- Pd3ZnIn2 (P4/mmm), (101) surface, 9.0 Å film: HSE06 (remark: doubtful: it includes the strain energy of another functional's geometry) surface energy 1.33 J/m2
- Ni₅Ir₄ (I4/mmm, no. 139), (100) slab, 7.8 Å thin film: PBEsol surface energy 3.39 J/m2
- AgPdZrMg (F4̄3m, no. 216), (110) slab, 4.6 Å thin film: PET-MAD-S 1.6 (machine-learned potential) surface energy 1.29 J/m2
- Zn₂AuMg (I4/mmm, no. 139), (100) slab, 10.1 Å thin film: vdW-DF2 (remark: doubtful: it includes the strain energy of another functional's geometry) surface energy 0.85 J/m2
- Cu₄Ti₃Si₂ (P6̄2m, no. 189), (101̄0) slab, 5.2 Å thin film: HISS (remark: doubtful: it includes the strain energy of another functional's geometry) surface energy 2.50 J/m2
- NiIn3 (P42/mnm), (100) surface, 13.5 Å film: HSE06 (remark: doubtful: it includes the strain energy of another functional's geometry) surface energy 0.74 J/m2
- ZnCr₄V₅ (P4/mmm, no. 123), (101) slab, 8.6 Å thin film: PBEsol surface energy 3.20 J/m2
- Rh₂YAs₂ (P4/nmm, no. 129), (100) slab, 6.2 Å thin film: PET-MAD-S 1.6 (machine-learned potential) surface energy 1.01 J/m2
- InPdHf (P6̄2m, no. 189), (101̄0) slab, 19.7 Å thin film: HISS (remark: doubtful: it includes the strain energy of another functional's geometry) surface energy 1.88 J/m2
- Nb₈Ta (I4/mmm, no. 139), (100) slab, 4.9 Å thin film: r2SCAN surface energy 2.34 J/m2
- RaPo₃ (P4/mbm, no. 127), (100) slab, 16.5 Å thin film: HSE06 surface energy 0.21 J/m2
- Ti2W (P21/m), (010) surface, 11.2 Å film: EAM (force field) surface energy 1.68 J/m2
- CrTi₅N₆ (C2/m, no. 12), (010) slab, 8.9 Å thin film: PET-OMat-S (machine-learned potential) (remark: not the ground state) surface energy 2.49 J/m2
- PdScY (Pnma, no. 62), (001) slab, 8.3 Å thin film: MACE-MPA-0 (machine-learned potential) surface energy 0.98 J/m2
- ordered Ge₀.₅Si₀.₅O₂ (P2₁/c, no. 14), (001) slab, 9.4 Å thin film: r2SCAN surface energy 1.91 J/m2
- TaHfGe (I4/mmm, no. 139), (100) slab, 7.7 Å thin film: HISS (remark: doubtful: it includes the strain energy of another functional's geometry) surface energy 2.69 J/m2